First-principles data

Calculations on As_Si-Ge_Si in α-quartz silica (charge 0, spin 1/2, about C1 symmetry, nucleus: O with 1 Si at 1.63 Å and 1 As at 1.73 Å, 1.73 Å from the atom with the most spin) with hybrid DFT (HSE06) (remark: this charge is never the stable one) yield a net p-electron spin within the atom's projector augmented-wave sphere of 0.022 electrons.
With hybrid DFT (HSE06), we obtain for the point defect As_Zr in baddeleyite (zirconium dioxide) (charge 0, spin 1/2, about C1 symmetry, nucleus: O with 3 Zr at 2.10 to 2.18 Å, 2.62 Å from the atom with the most spin) (remark: this charge is never the stable one) a net p-electron spin within the atom's projector augmented-wave sphere of 0.065 electrons.
With hybrid DFT (HSE06), we obtain for La on Al's site in alpha-Al2O3 (R-3c) (charge +2, spin 1, about C1 symmetry, nucleus: O with 3 Al at 1.88 to 2.00 Å and 1 O at 2.12 Å, with the most spin, mean of 2 alike) a net p-electron spin within the atom's projector augmented-wave sphere of 0.469 electrons.
With hybrid DFT (HSE06), we obtain for a vacancy of N in β-Si3N4 (P63/m) (charge 0, spin 1/2, on the N site with 3 Si at a mean 1.73 Å, about Cs symmetry, nucleus: N with 3 Si at 1.72 to 1.75 Å, 4.59 Å from the atom with the most spin) a net p-electron spin within the atom's projector augmented-wave sphere of 0.035 electrons.
With hybrid DFT (HSE06), we obtain for the point defect Mo_Hf in monoclinic hafnia (charge -1, spin 3/2, about C1 symmetry, nucleus: O with 3 Hf at 2.12 to 2.24 Å and 1 Mo at 2.23 Å, 2.23 Å from the atom with the most spin) a net p-electron spin within the atom's projector augmented-wave sphere of 0.017 electrons.
Calculations on Si on Ga's site next to interstitial O in InGaZnO4 (P2/m) (Ga and Zn ordered in rows, charge 0, spin 1/2, about C1 symmetry, nucleus: O with 1 Si at 1.70 Å and 1 Ga at 1.83 Å, 2.02 Å from the atom with the most spin) with hybrid DFT (HSE06) (remark: this charge is never the stable one) yield a net p-electron spin within the atom's projector augmented-wave sphere of 0.367 electrons.
With hybrid DFT (HSE06), we obtain for the point defect Na_Ga in monoclinic gallium(III) oxide (charge -1, spin 1/2, on the Ga site with 6 O at a mean 2.00 Å, about C1 symmetry, nucleus: O with 2 Ga at 1.90 to 2.05 Å and 1 Na at 2.28 Å, with the most spin) a net p-electron spin within the atom's projector augmented-wave sphere of 0.702 electrons.
With hybrid DFT (HSE06), we obtain for the point defect Al_N in aluminum nitride (charge +3, spin 1/2, about C1 symmetry, nucleus: N with 4 Al at 1.81 to 1.89 Å, 3.07 Å from the atom with the most spin) (remark: this charge is never the stable one) a net p-electron spin within the atom's projector augmented-wave sphere of 0.039 electrons.
With hybrid DFT (HSE06), we obtain for a vacancy of Si in HfSiO4 (I41/amd) (charge +1, spin 3/2, about Cs symmetry, nucleus: O with 1 Si at 1.78 Å and 2 Hf at 2.20 to 2.29 Å, 4.59 Å from the atom with the most spin, mean of 2 alike) (remark: this charge is never the stable one; a lower, rearranged state exists; the state is in doubt; the ground state is unsure) a net p-electron spin within the atom's projector augmented-wave sphere of 0.400 electrons.
With hybrid DFT (HSE06), we obtain for V_O-H_i in sinoite (disilicon dinitride oxide) (charge -2, spin 1/2, about C1 symmetry, nucleus: N with 3 Si at 1.68 to 1.89 Å, 1.89 Å from the atom with the most spin) a net p-electron spin within the atom's projector augmented-wave sphere of 0.022 electrons.
With hybrid DFT (HSE06), we obtain for F_i-F_i in bixbyite indium(III) oxide (Ia-3) (charge -1, spin 1/2, about C1 symmetry, nucleus: O with 4 In at 2.13 to 2.20 Å, 2.67 Å from the atom with the most spin) a net p-electron spin within the atom's projector augmented-wave sphere of 0.043 electrons.
Calculations on Cu on Zn's site next to interstitial H in wurtzite ZnO (P63mc) (charge +1, spin 1/2, about Cs symmetry, nucleus: O with 1 Cu at 1.90 Å and 3 Zn at 2.02 Å, 1.9 Å from the atom with the most spin) with hybrid DFT (HSE06) yield a net p-electron spin within the atom's projector augmented-wave sphere of 0.099 electrons.
With hybrid DFT (HSE06), we obtain for the point defect Ti_Ga in gallium nitride (charge 0, spin 1/2, about Cs symmetry, nucleus: N with 3 Ga at 1.94 Å and 1 Ti at 2.04 Å, 2.04 Å from the atom with the most spin) a net p-electron spin within the atom's projector augmented-wave sphere of -0.003 electrons.